Calculated properties

orthorhombic HfSnO4 in Cmmm, orthorhombic, biaxially strained by -0.75% in the (100) plane | DFT-PBEsol | mean atomic volume: 12.2 Å³/atom
monoclinic AsPTe3 in Cm, monoclinic | PET-MAD-S 1.6+D3(BJ) (machine-learned potential) | G_VRH: 17.13 GPa | VRH Young's modulus: 40.98 GPa | highest Γ-point phonon frequency of the simulation cell: 283.6 cm⁻¹ | enthalpy of mixing ΔH_mix from the C2/m end members As2Te3 and P2Te3: 5.931 meV atom⁻¹ | Poisson's ratio (Hill): 0.196